DFT results

formula, space group, case, theory, remark, result
Ag2GaAlO4, I-4, "Si substituting for Ga, 1 in 4", DFT-HSE06, -, theoretical widest DOS gap near the Fermi level EF 1.847 eV; theoretical gap between the highest occupied and lowest unoccupied levels 0.000 eV
BaPt₄In₆, #121, "(001) face, 14.9 Å film", DFT-r2SCAN, -, average nearest-neighbour interatomic distance 2.719 Å; geometric slab thickness excluding atomic radii 14.10 Å; minimum distance between any two atoms 2.613 Å
MgCu₂SnTe₄, #111, "neutral tin monovacancy, 32-atom cell", DFT-r2SCAN, -, average DOS within approximately ±0.4 eV of the Fermi level 0.519 states/eV per atom
Y₄IrTe₃, #65, -, optB88-vdW, -, average DOS within approximately ±0.4 eV of the Fermi level 0.632 states/eV per atom
Be₄SO₃, #74, -, SevenNet-0 (machine-learned potential), -, mean atomic volume 8.8 Å3/atom
La₂Ni₄GeP₃, #99, "neutral lanthanum monovacancy (next to 4 Ge, 4 La, 8 Ni and 6 P), 30-atom cell", DFT-PBEsol, -, average DOS within approximately ±0.4 eV of the Fermi level 0.601 states/eV per atom
Cu7Ge, Immm, -, PET-MAD-S 1.6 (machine-learned potential), -, mean atomic volume 12.0 Å3/atom
Sr6TeSe2I6, C2/m, -, MACE-MPA-0+D3(BJ) (machine-learned potential), -, ΔHf -2.01 eV atom⁻¹
BaIrGa₂, #166, "(112̄0) face, 12.8 Å film", DFT-r2SCAN, -, average DOS within approximately ±0.2 eV of the Fermi level 0.563 states/eV per atom
BaHfAs₂, #166, "neutral arsenic monovacancy, 28-atom cell", WC, -, average DOS within approximately ±0.4 eV of the Fermi level 0.352 states/eV per atom
Ag₄Zn₃, #191, -, PET-MAD-S 1.6 (machine-learned potential), -, GH 21.25 GPa; Hill Young's modulus EH 58.68 GPa; elastic stiffness c11 138.1 GPa; elastic stiffness c12 62.26 GPa; elastic stiffness c13 43.88 GPa; elastic stiffness c33 163.1 GPa
Fe₅Ga₃, #65, "iron-site ruthenium (site 1 of 3), 20% Ru", DFT-r2SCAN, doubtful, cell length b 7.578 Å